With r2SCAN meta-GGA, we obtain for the (010) surface of HfIn2 (space group Cmmm) (20.2 Å film) a DOS near EF (about ±0.2 eV) of 0.341 states/eV per atom. With r2SCAN meta-GGA, we obtain for the (100) surface of ZrTi4Ir (space group C2/m) (12.1 Å film) an average nearest-neighbour interatomic distance of 2.530 Å, a separation of the film's two opposite outermost atomic planes of 10.97 Å and a shortest interatomic distance d_min of 2.113 Å. Calculations on cubic PdAuIn2 (110) (space group Fm-3m) (7.0-Å-thick slab) with rev-vdW-DF2 yield a computed band-gap energy of 0.00 eV. With optB88-vdW, we obtain for monoclinic Ag8Sn3 (100) (space group C2/m) (13.6-Å-thick slab) (remark: doubtful: it includes the strain energy of another functional's geometry) a surface energy σ of 0.81 J m⁻². With r2SCAN meta-GGA, we obtain for the (001) surface of ZrTiN2 (space group I41/amd) (8.8 Å film) an average nearest-neighbour interatomic distance of 2.137 Å, a separation of the film's two opposite outermost atomic planes of 6.705 Å and a shortest interatomic distance d_min of 1.976 Å. Calculations on orthorhombic NaO (110) (space group Cmce) (4.3-Å-thick slab) with N12-SX yield an ionization potential (IP) of 4.01 eV. Calculations on tetragonal Cs2AsF5 (100) (space group I4mm) (16.5-Å-thick slab) with r2SCAN meta-GGA yield an ionization potential (IP) of 6.35 eV. With r²SCAN+rVV10, we obtain for orthorhombic Ni3Al2 (100) (space group Fdd2) (6.3-Å-thick slab) a computed band-gap energy of 0.00 eV.